## the reaction cyclo[CH2CH2CH2CH2CH2CH2CH2CH]* → cyclo[CH2CH2CH2CH2CH2CH2CHCH]* + H* on Rh(100)
rev-vdW-DF2 results
remark: this method missed its lab check
energy barrier for the surface reaction from the adsorbed initial state: 0.21 eV